DFT results

monoclinic Cd$_3$ZnS$_3$Te in Pm, #6 | HLE17 | effective mass of electrons: 0.20 m_e
monoclinic CaZnP in C2/m, #12, (110) facet, 7.4 Å slab | AM05 (remark: doubtful: it includes the strain energy of another functional's geometry) | surface formation energy: 1.2 J m-2
V2Ti2O7 in C2/m, Al substituting for Ti, 1 in 6 | GGA-PBEsol | DOS within ~0.4 eV of E$_F$: 0.443 states/eV per atom | spin polarization ratio near the Fermi energy: 96.60 % | net spin magnetization integrated over the cell: 11 μ_B | largest on-site spin moment: 1.478 μ_B
V$_8$Pt, thin film exposing the (101) face, approx. thickness: 11 Å, orientation: {310} (parent cubic basis), substitution: Ta for outermost V | vdW-DF2 | calculated band gap E$_g$: 0.0 eV
WAl12 in Im-3, La substituting for W, 1 in 4 | HSE | DOS within ~0.4 eV of E$_F$: 0.341 states/eV per atom
rhombohedral CsRb$_2$YI$_6$ in R3, #146, $\mathrm{Te_{I}}$ center (site 1 of 2), 1 in every 18 substituted | r²SCAN | lattice parameter along the a axis: 8.997 Å | lattice parameter c: 23.25 Å | mean distance between the dopant and the closest atom: 3.024 Å | volume change per atom: 0.188 %
Pd8InGa2 in Immm | r²SCAN | lattice parameter along the a axis: 4.072 Å | b lattice parameter: 6.880 Å | lattice parameter c: 12.20 Å
trigonal Ba$_5$Ta$_4$O$_{15}$ in P$\bar{3}$m1, #164, $\mathrm{Ir_{Ta}}$ center (3-fold site), 1 in every 4 substituted | r²SCAN | net spin magnetization integrated over the cell: 2 μ_B
hexagonal V$_3$Se$_4$ in P6$_3$/m, #176, (0001) facet, 6.6 Å slab | vdW-DF3-opt1 | calculated band gap E$_g$: 0.0 eV
SnAs in P63/mmc, (10-10) surface, 3.4 Å film | GGA-PBEsol | calculated band gap E$_g$: 0.0 eV
monoclinic Si$_8$CGe$_7$ in Pm, #6 | r²SCAN | formation energy from the elements: 0.1 eV atom⁻¹
tetragonal Ba$_3$Mg$_4$La in P4/mmm, #123, (110) facet, 8.8 Å slab | GGA-PBEsol | calculated band gap E$_g$: 0.0 eV
CdO in P63/mmc, (11-20) surface, 9.6 Å film | LDA (remark: doubtful: the gap is so narrow that the bands may be crossed or inverted) | calculated band gap E$_g$: 0.1 eV; vs measured: bulk CdO (phase not stated): optical gap = 2.1 eV (table mostly from optical gaps)
trigonal CdHgSSe in P3m1, #156, $\mathrm{Te_{S}}$ center (next to 4 Cd), 1 in every 9 substituted | HSE12s | calculated widest band gap in the vicinity of the Fermi level: 0.600 eV | calculated energy separation between the highest filled and lowest empty states: 0.600 eV
zincblende AlP in F$\bar{4}$3m, #216 | SOGGA11 (remark: doubtful) | relative permittivity ε$_r$ (electronic contribution, averaged over directions): 8.714 | isotropically averaged refractive index n(λ → ∞): 2.952; vs measured: electronic permittivity = 7.5 (sphalerite, derived from refractive index measurements), refractive index = 3 (zincblende, at 500 nm)
tetragonal TiMo$_8$ in I4/mmm, #139, (100) facet, 9.4 Å slab | HSE | electron work function: 4.1 eV
ilmenite NiTiO$_3$ in R$\bar{3}$, #148, $\mathrm{Si_{Ni}}$ center, 1 in every 8 substituted | r²SCAN (remark: not the ground state) | lattice parameter along the a axis: 5.003 Å | lattice parameter c: 13.66 Å | doped-site bond distance d$_{avg}$, averaged over the 6 nearest neighbours: 1.829 Å | volume change per atom: -1.328 %
monoclinic Sc$_6$S$_5$ in C2/m, #12, $\mathrm{V_{Sc}}^{0}$ center (site 2 of 2), supercell of 33 atoms, under sulfur-rich conditions | GGA-PBEsol | formation energy E$_f$: -1.6 eV
monoclinic NbTi$_3$O$_8$ in C2/m, #12, $\mathrm{V_{Ti}}^{0}$ center (site 2 of 2), relative to the pure elements, supercell of 36 atoms | HSE (remark: doubtful: it includes the strain energy of another functional's geometry) | formation energy E$_f$: 7.0 eV
cubic Cs$_2$LiYI$_6$ in Fm$\bar{3}$m, #225 | HSE | calculated widest band gap in the vicinity of the Fermi level: 4.033 eV | calculated energy separation between the highest filled and lowest empty states: 4.033 eV
orthorhombic Zr$_5$SnGe$_2$ in Fmmm, #69, $\mathrm{Zn_{Sn}}$ center, 1 in every 4 substituted | r2SCAN+SOC | energy of substitution: 1.6 eV
monoclinic InGa$_7$P$_6$As$_2$ in Cm, #8, $\mathrm{V_{As}}^{0}$ center (site 2 of 2), cell size N$_{atoms}$ = 32 | HSE | calculated widest band gap in the vicinity of the Fermi level: 0.504 eV | calculated energy separation between the highest filled and lowest empty states: 0.000 eV
FePtCu2 in P4mm, neutral Pt vacancy, 32-atom cell, from the pure elements | rMS-RPBEl (remark: doubtful: it includes the strain energy of another functional's geometry) | formation energy E$_f$: 2.1 eV
monoclinic Ta$_3$MoAs$_3$P in Cm, #8, $\mathrm{V_{Ta}}^{0}$ center (site 1 of 3), relative to the pure elements, supercell of 24 atoms | PET-OMat-S (machine-learned potential) | formation energy E$_f$: 2.2 eV
rhombohedral W$_2$Co$_3$Ni$_3$ in R32, #155, (10$\bar{1}$0) facet, 3.9 Å slab | WC | net spin moment: 0.5 μB/atom
Mg2Sc2Au2AgZn in P-4m2, neutral Ag-on-Au antisite (site 2 of 2), 32-atom cell | r²SCAN | DOS within ~0.4 eV of E$_F$: 0.501 states/eV per atom
CeAgGe in P63mc | MACE-MPA-0 (machine-learned potential) | formation energy from the elements: -0.5 eV atom⁻¹
rhombohedral Sc$_2$Pt$_3$Al in R$\bar{3}$m, #166, $\mathrm{Sc_{Al}}^{0}$ center, relative to the pure elements, supercell of 24 atoms | MACE-MPA-0 (machine-learned potential) | formation energy E$_f$: 0.6 eV
LaSeO3F in P-1, (100) surface, 9.2 Å film | GGA-PBEsol | electron affinity: 2.7 eV
tetragonal ScPd$_5$As in P4/mmm, #123, $\mathrm{Al_{As}}$ center, 1 in every 4 substituted | LDA (remark: doubtful: it includes the strain energy of another functional's geometry) | energy of substitution: -0.8 eV
WTlOBr4 in C2/m, neutral Br vacancy (site 2 of 2), 28-atom cell, from the pure elements | r²SCAN (remark: doubtful: it includes the strain energy of another functional's geometry) | formation energy E$_f$: 2.3 eV
orthorhombic Na$_2$PdSe$_2$ in Cmc2$_1$, #36, $\mathrm{Cl_{Se}}$ center (site 2 of 2), x_Cl = 12.5% | HSE (remark: doubtful: a missing or small moment may come from starting with too little spin, or none) | calculated widest band gap in the vicinity of the Fermi level: 0.737 eV | calculated energy separation between the highest filled and lowest empty states: 0.000 eV | net spin magnetization integrated over the cell: 0.000 μ_B | largest on-site spin moment: 0.000 μ_B